[r2SCAN] Ba8Sr2In intermetallic [P-1]: Bader volume averaged over Ba sites = 53.8 Å3, Bader volume averaged over Sr sites = 68.6 Å3, Bader volume averaged over In sites = 74.1 Å3
[r2SCAN+rVV10] C14H10CuN2O11Sr [P-1]: Bader volume averaged over Sr sites = 16.9 Å3, Bader volume averaged over Cu sites = 10.2 Å3, Bader volume averaged over C sites = 7.6 Å3, Bader volume averaged over O sites = 16.1 Å3, Bader volume averaged over N sites = 11.7 Å3, Bader volume averaged over H sites = 3.3 Å3
[r2SCAN] calcium selenate [P21/c]: Bader volume averaged over Ca sites = 12.2 Å3, Bader volume averaged over Se sites = 8.0 Å3, Bader volume averaged over O sites = 16.3 Å3
[r2SCAN+U] perovskite gadolinium nickelate [Pnma]: Bader volume averaged over Gd sites = 13.6 Å3, Bader volume averaged over Ni sites = 7.3 Å3, Bader volume averaged over O sites = 11.1 Å3